{"formula": "CaZnSiO₄·H₂O", "sg": "#9", "xc": "r²SCAN", "heat of formation [eV atom⁻¹]": -2.29}
{"formula": "Ag2CdSnTe4", "sg": "I-4", "xc": "r2SCAN+rVV10", "heat of formation [eV atom⁻¹]": -0.23}
{"formula": "Sc₂SbS", "sg": "#62", "xc": "r2SCAN+rVV10", "heat of formation [eV atom⁻¹]": -1.65}
{"formula": "NiGeS", "sg": "#29", "xc": "r²SCAN", "heat of formation [eV atom⁻¹]": -0.41}
{"formula": "Sr2SiS4", "sg": "P21", "xc": "r²SCAN", "heat of formation [eV atom⁻¹]": -1.82}
{"formula": "alpha-Ga4GeO8", "sg": "C2/m", "xc": "r²SCAN", "heat of formation [eV atom⁻¹]": -2.00}
{"formula": "MgIrO4", "sg": "Cmmm", "xc": "r²SCAN", "heat of formation [eV atom⁻¹]": -1.47}
{"formula": "NaHf₃S₆", "sg": "#164", "xc": "r2SCAN+rVV10", "heat of formation [eV atom⁻¹]": -1.76}
{"formula": "ZnAlAsS", "sg": "#160", "xc": "HSEsol", "heat of formation [eV atom⁻¹]": -0.79}
{"formula": "Y₅SnTe₄", "sg": "#87", "xc": "r²SCAN", "heat of formation [eV atom⁻¹]": -1.46}
{"formula": "Al2SbAs", "sg": "I-42d", "xc": "r²SCAN", "heat of formation [eV atom⁻¹]": -0.43}
{"formula": "Pr₃O₄Br", "sg": "#63", "xc": "r²SCAN", "heat of formation [eV atom⁻¹]": -3.44}